First-principles data

Tl2MnUTe4 (thallium manganese uranium telluride) (P2/m) by r2SCAN+rVV10 → Tl 6s electron count per atom (filled states) 1.9, EF-referenced center of mass of the occupied Tl 6s partial DOS -5.36 eV, Tl 6p electron count per atom (filled states) 1.1, Mn 3d electron count per atom (filled states) 5.4, EF-referenced center of mass of the occupied Mn 3d partial DOS -3.78 eV, U 6d electron count per atom (filled states) 2.5
W2Rh3B5 (tungsten rhodium boride) (Imm2) by r2SCAN meta-GGA → W 5d electron count per atom (filled states) 4.8, EF-referenced center of mass of the occupied W 5d partial DOS -3.70 eV, Rh 4d electron count per atom (filled states) 8.1, EF-referenced center of mass of the occupied Rh 4d partial DOS -3.49 eV, B 2p electron count per atom (filled states) 2.4, EF-referenced center of mass of the occupied B 2p partial DOS -4.93 eV
BaGeSe2 (C2/c) by r2SCAN+rVV10 → Ba 5p electron count per atom (filled states) 6.0, band center ε_5p − E_VBM of occupied Ba states -12.71 eV, Ge 4s electron count per atom (filled states) 1.8, band center ε_4s − E_VBM of occupied Ge states -6.43 eV, Ge 4p electron count per atom (filled states) 2.0, Se 4p electron count per atom (filled states) 4.9
Pt-Cu-Ga compound PtCu2Ga2 (C2/m) by r2SCAN meta-GGA → Ga 4p electron count per atom (filled states) 2.4, EF-referenced center of mass of the occupied Ga 4p partial DOS -4.56 eV